First-principles data

monoclinic BiSnSe$_{3}$(010) surface (P2$_{1}$/m), 4.0-Å-thick slab by HSE06 => ionization energy 4.80 eV
tetragonal MoW$_{2}$Ge$_{2}$Si$_{4}$ (I4mm), neutral W antisite on the Ge site (W$_{Ge}$) (next to 4 Mo, 5 Si and 1 W), 36-site supercell by r²SCAN+SOC => electronic DOS in a window of about ±0.4 eV centered on the Fermi energy 0.241 states/eV per atom
rhombohedral CoLa$_{2}$CaO$_{6}$ (R$\bar{3}$), neutral F interstitial (F$_{i}$), 30-site supercell by PBEsol => electronic DOS in a window of about ±0.4 eV centered on the Fermi energy 0.374 states/eV per atom, spin polarization ratio near the Fermi energy -70.01 %, total spin magnetic moment of the cell 2 μ_B, highest spin magnetic moment among all atomic sites 0.570 μ_B
tetragonal Li$_{3}$PS$_{4}$ (lithium tetrathiophosphate) (I$\bar{4}$2m) by RPA@r²SCAN (remark: doubtful: it includes the strain energy of another functional's geometry) => heat of formation -1.16 eV atom⁻¹
orthorhombic RhScGe (Pnma), Ti-on-Sc substitution (Ti$_{Sc}$), 1-in-8 replacement by vdW-DF3-opt2 => electronic DOS in a window of about ±0.4 eV centered on the Fermi energy 0.554 states/eV per atom
Ta8Nb5 (P-1), (100) surface, 15.7 Å film by PBEsol => specific surface energy 2.71 J m-2
monoclinic Ag$_{3}$CuLi$_{4}$Sr$_{4}$O$_{8}$ (Pm) by PBEsol (remark: doubtful: the cell and its end members may not have kept one structure) => SrLiCuO$_{2}$–SrLiAgO$_{2}$ mixing energy (P$\bar{4}$m2 endmembers as reference) -6.135 meV/atom
Ru3PtAl4 (Pmmm) by r²SCAN+SOC => electronic DOS in a window of about ±0.4 eV centered on the Fermi energy 0.499 states/eV per atom
tetragonal Pd$_{4}$W(001) surface (I4/m), 5.7-Å-thick slab by PBEsol (remark: doubtful: this method may have relaxed the cell to another structure than the given one) => vacuum work function 4.92 eV
GaAl3Sb2As2 (Amm2) by PET-OMat-S (machine-learned potential) => cell volume per atom 26.8 Å^3/atom
tetragonal Cu$_{2}$MgSiSe$_{4}$(100) surface (I$\bar{4}$2m), 8.5-Å-thick slab by HSE06 (remark: doubtful: the cells may differ in a second way, such as a distortion that only some of them made, so their differences needn't come from the stated change) => ionization energy 6.01 eV
monoclinic Zn$_{7}$Pd$_{2}$Zr$_{3}$ (C2/m), Y-on-Zr substitution (Y$_{Zr}$) (15-fold site), 1-in-9 replacement by PBEsol => ΔE$_{sub}$ -0.02 eV